r2SCAN meta-GGA gives Cr2Ni5Rh2 (P-1) a magnetic polarization J of 0.33 T and a degree of spin polarisation at the Fermi energy of -16 %.
r2SCAN+rVV10 predicts that Cs5AsS4Cl2 (Amm2) has a mean Cs Bader volume of 38.9 Å^3, a mean As Bader volume of 14.6 Å^3, a mean S Bader volume of 37.3 Å^3 and a mean Cl Bader volume of 37.3 Å^3.
r2SCAN meta-GGA gives Au3 Cu2 Pd2 (#12) a plasma frequency ωp of 5.82 eV, an rms Fermi velocity ⟨v_F²⟩^(1/2) of 8.11 ×10⁵ m/s, a λ × ρ0 of 12.7 ×10⁻¹⁶ Ω m², a ħω_p,min of 5.35 eV, a largest principal plasma frequency of 6.55 eV and a resistivity scaling figure of merit ρλ for the best axis of 10.9 ×10⁻¹⁶ Ω m².
r2SCAN shifted to the HSE06 gap predicts that 6H-perovskite Ba3BiRu2O9 has a static refractive index n(0) of 2.54, an electronic dielectric constant of 6.48, a refractive index at a wavelength of 589 nm of 2.59, a birefringence in the long-wavelength limit of 0.290, a birefringence (λ = 589 nm) of 0.554 and a photon energy at which the direct absorption coefficient reaches 1 μm⁻¹ of 1.81 eV.
r2SCAN meta-GGA predicts that Cu2 Ga1 Mg1 S4 (#121) has a mean Cu Bader volume of 13.6 Å^3, a mean Mg Bader volume of 6.3 Å^3, a mean Ga Bader volume of 12.5 Å^3 and a mean S Bader volume of 27.1 Å^3.
r2SCAN meta-GGA predicts that Mg2 Pt1 Zn1 (#63) has a mean atomic volume of 17 Å³ per atom.
r2SCAN+U predicts that Ge1 Mg1 Ni1 O4 (#74) has an E_above_hull of 0.0 meV per atom and a density ρ of 5.21 g/cm^3.
r2SCAN+rVV10 gives Ce3 S6 Sr1 (#11) a magnetic polarization J of 0.090 T and a degree of spin polarisation at the Fermi energy of 100 %.
HSE06 hybrid DFT predicts that Ca1 I5 K2 Rb1 (#71) has a theoretical energy band gap of 4.3 eV.
r2SCAN+rVV10 predicts that Cu2 Pu1 Rb2 Se4 (#12) has an E_above_hull of 0.0 meV per atom, an energy of cohesion of 3.91 eV atom⁻¹, a density ρ of 6.14 g/cm^3 and a formation energy per atom including spin-orbit coupling of -1.196 eV atom⁻¹.
r2SCAN+rVV10 shifted to the HSE06 gap gives C8H10MnN12 (#2) a static refractive index n(0) of 1.84, an electronic dielectric constant of 3.38, a refractive index at a wavelength of 589 nm of 1.89, a birefringence in the long-wavelength limit of 0.640, a birefringence (λ = 589 nm) of 0.714 and a photon energy at which the direct absorption coefficient reaches 1 μm⁻¹ of 3.49 eV.
r2SCAN meta-GGA gives Sc1 Ti2 Zn2 (#12) a plasma frequency ωp of 2.13 eV, an rms Fermi velocity ⟨v_F²⟩^(1/2) of 2.50 ×10⁵ m/s, a λ × ρ0 of 28.9 ×10⁻¹⁶ Ω m², a ħω_p,min of 1.37 eV, a largest principal plasma frequency of 2.90 eV and a resistivity scaling figure of merit ρλ for the best axis of 16.8 ×10⁻¹⁶ Ω m².
r2SCAN+rVV10 gives rhodium triammine trichloride (Rh(NH3)3Cl3) (#11) a ⟨q_Bader⟩(Rh) of 1.11 e, a ⟨q_Bader⟩(N) of -1.08 e, a ⟨q_Bader⟩(H) of 0.44 e and a ⟨q_Bader⟩(Cl) of -0.61 e.
r2SCAN+U gives Rb3Sr2PuO6 (C2/m) an enthalpy of formation of -2.6 eV atom⁻¹.
r2SCAN meta-GGA gives YIrSb (Pnma) a C44 of 66.4 GPa, a C55 of 57.6 GPa and a C66 of 42.9 GPa.
r2SCAN meta-GGA gives In2 O6 Zn3 (#1) a hole mass 21° off the a-axis of 1.5 m0, a hole eff. mass (20° from [1−10]) of 1.6 m0 and an effective mass of holes along c* of 12 m0.
r2SCAN meta-GGA predicts that Rh1 Si1 U1 (#62) has a C11 of 230 GPa, a C12 of 89.7 GPa, a C13 of 113 GPa, a C22 of 184 GPa, a C23 of 87.7 GPa and a C33 of 170 GPa.
r2SCAN meta-GGA gives Ca2 Mg1 O6 Po1 (#14) an enthalpy of formation of -2.3 eV atom⁻¹.
r2SCAN meta-GGA predicts that Ba2NiCuP2 (P-6m2) has a ⟨q_Bader⟩(Ba) of 1.27 e, a ⟨q_Bader⟩(Ni) of -0.16 e, a ⟨q_Bader⟩(Cu) of 0.00 e and a ⟨q_Bader⟩(P) of -1.19 e.
r2SCAN+U gives Sr3FeRuO7 (I4mm) a minimum Ru–O interatomic distance of 1.88 Å, a minimum Fe–O interatomic distance of 1.95 Å and a minimum Sr–O interatomic distance of 2.38 Å.
r2SCAN meta-GGA gives Ca2 Cu1 Rh3 Sb4 (#115) a D(EF) of 0.48 per eV per atom.
HSE06 hybrid DFT predicts that Bi2 Cl1 O4 Tl1 (#123) has a theoretical Eg (direct) of 2.98 eV, a theoretical Eg (with SOC) of 2.18 eV and a theoretical minimum direct band gap with spin-orbit coupling of 2.81 eV.
r2SCAN+U gives Na2LiCrF6 (P21/c) a fully spin-polarised energy range at the top of the valence band of 2.38 eV and an opposite-spin conduction band edge above the CBM of 0.77 eV.
r2SCAN meta-GGA predicts that B2 Fe5 Si1 W2 (#127) has a D(EF) of 0.59 per eV per atom.